Simulation summary

BaRh3Sn2 (P6/mmm), -3% biaxial strain in the (11-20) plane; HSE06 (remark: doubtful); density of states N(E) averaged over approximately E_F ± 0.2 eV 0.241 states/eV per atom; strain energy 31.27 meV per atom
RuO2 (No. 136), shear strain of +6.75% between the [100] and [001] directions; LDA (VWN); density of states N(E) averaged over approximately E_F ± 0.2 eV 0.599 states/eV per atom
GaCu2Hf2SiAs2 (No. 115); HISS; density of states N(E) averaged over approximately E_F ± 0.2 eV 0.161 states/eV per atom
Sn2TaSSe5 (No. 156), -1.5% isotropic strain within the (0001) plane; HSE06+D3(BJ); density of states N(E) averaged over approximately E_F ± 0.2 eV 0.192 states/eV per atom
Y4HfRh5 (P4/mmm), +1.5% uniaxial strain along [001], other dimensions held; HLE17; density of states N(E) averaged over approximately E_F ± 0.2 eV 0.509 states/eV per atom
IrMg2Ca (No. 63); HSE12s; density of states N(E) averaged over approximately E_F ± 0.2 eV 0.361 states/eV per atom
Cu2Se3 (R-3m); HSEsol; density of states N(E) averaged over approximately E_F ± 0.2 eV 0.493 states/eV per atom
Hf3Sb2 (No. 166); r2SCAN; density of states N(E) averaged over approximately E_F ± 0.2 eV 0.712 states/eV per atom
Ni3Te2 (No. 63); vdW-DF3-opt2; density of states N(E) averaged over approximately E_F ± 0.2 eV 0.691 states/eV per atom
CaNiSi2 (P63/mmc), +2% uniaxial strain along [0001]; PBEsol; density of states N(E) averaged over approximately E_F ± 0.2 eV 0.320 states/eV per atom; strain energy 2.010 meV per atom; uniaxial stress (tension positive) 1.885 GPa
Co4TaSc3 (No. 123), -2% isotropic strain within the (001) plane; LDA; density of states N(E) averaged over approximately E_F ± 0.2 eV 0.749 states/eV per atom
Ge2Si2C (No. 44), -1.2% isotropic strain within the (100) plane; r2SCAN; density of states N(E) averaged over approximately E_F ± 0.2 eV 0.058 states/eV per atom; strain energy 3.465 meV per atom; mean in-plane stress σ_∥ (positive = tensile) -2.775 GPa
SnW5 (No. 65); SCAN; density of states N(E) averaged over approximately E_F ± 0.2 eV 0.716 states/eV per atom
Al2Ir2FeMnSc2 (No. 115); SCAN+rVV10; density of states N(E) averaged over approximately E_F ± 0.2 eV 0.297 states/eV per atom; spin polarization near the Fermi level 5.21 %; largest local spin magnetic moment μ_spin 3.552 μB
Hg2InGa4 (C2/m); r2SCAN; density of states N(E) averaged over approximately E_F ± 0.2 eV 0.388 states/eV per atom
FeMn3 (No. 194); vdW-DF-cx; density of states N(E) averaged over approximately E_F ± 0.2 eV 1.254 states/eV per atom
SnGe7C2 (No. 119); LDA (VWN); density of states N(E) averaged over approximately E_F ± 0.2 eV 0.192 states/eV per atom
NiRu2Mo (No. 123), same cell size and shape as NbRu2Ni; PBEsol; density of states N(E) averaged over approximately E_F ± 0.2 eV 0.738 states/eV per atom; ⟨v_F⟩ 4.178 10⁵ m/s; largest local spin magnetic moment μ_spin 0.000 μB
In2AuAg2Co (No. 156); MS-PBEl; density of states N(E) averaged over approximately E_F ± 0.2 eV 0.281 states/eV per atom; spin polarization near the Fermi level -12.11 %; largest local spin magnetic moment μ_spin 1.868 μB
AlIn2N2P (P3m1), +2.25% shear strain between [11-20] and [1-100]; PBEsol; density of states N(E) averaged over approximately E_F ± 0.2 eV 0.124 states/eV per atom; strain energy 1.133 meV per atom; shearing stress 0.950 GPa
VTaN (No. 129); OFR2; density of states N(E) averaged over approximately E_F ± 0.2 eV 0.461 states/eV per atom
FeNa3O4 (No. 139); LDA (remark: not the ground state); density of states N(E) averaged over approximately E_F ± 0.2 eV 0.571 states/eV per atom; spin polarization near the Fermi level -16.83 %; largest local spin magnetic moment μ_spin 2.744 μB
PbCuLa (No. 186), same cell size and shape as DyCuPb; OFR2; density of states N(E) averaged over approximately E_F ± 0.2 eV 0.164 states/eV per atom
Ni6Mn (No. 12), same cell size and shape as MnFe6; HISS; density of states N(E) averaged over approximately E_F ± 0.2 eV 0.292 states/eV per atom; spin polarization near the Fermi level -31.56 %; largest local spin magnetic moment μ_spin 3.853 μB